## hydroxylated α-cristobalite SiO$_2$(101) (single silanols, 4.9 OH/nm²), band of the symmetric Si-C stretch of CH3 bonded to Si (mixed with the symmetric Si-O stretch of O bonded to two Si; one mode per cell) at the reacting site before the step O-SiMe3* + ZrCl4 → O-ZrCl3* + SiMe3Cl (earlier: SiMe3(NMe2) binds at O-H and loses NMe2 as HNMe2), A$_{cell}$ = 1.6 nm²
r2SCAN+rVV10 results
⟨d⟩ of the stretching bonds: 1.860 Å
longitudinal Cartesian force constant between the bonded atoms: 15.3 eV/Å²